Calculated properties

(010) Zr₄CN₃ surface in C2/m, monoclinic, thickness t = 8.1 Å by r2SCAN meta-GGA => workfunction 2.62 eV
(112̄0) BaSi₂ surface in P6/mmm, hexagonal, thickness t = 6.1 Å by DFT (PBE) => workfunction 3.27 eV
(001) orthorhombic PdGe surface, thickness t = 6.3 Å by r2SCAN meta-GGA => workfunction 4.45 eV
(100) Ni₂CuSn surface in Ama2, orthorhombic, thickness t = 8.5 Å by DFT (PBEsol) => workfunction 4.78 eV
(100) PdNiSn₂ surface in Pmn2₁, orthorhombic, thickness t = 5.8 Å by DFT (PBE) => workfunction 4.25 eV
LaO in Fm-3m, (110) surface, 9.0 Å film by DFT (PBE) => workfunction 2.37 eV
TiTaC2 in R-3m, (11-20) surface, 6.2 Å film by r2SCAN meta-GGA => workfunction 3.94 eV
(112̄0) Zr₂CS MAX phase surface, thickness t = 8.5 Å by r2SCAN meta-GGA => workfunction 3.09 eV
(100) Co₂NiAl surface in I4/mmm, tetragonal, thickness t = 3.5 Å by DFT (PBE) => workfunction 4.45 eV
CuTe, neutral Cu-site vacancy (V_Cu) in a sheet, supercell size: 32 atoms by DFT (PBE) => workfunction 4.72 eV
RuPd2NiGe2 in P-4m2, (001) surface, 6.5 Å film by DFT (PBE) => workfunction 4.65 eV
(010) Co₃NiSi₂ surface in P2₁/m, monoclinic, thickness t = 5.5 Å by revPBE => workfunction 4.58 eV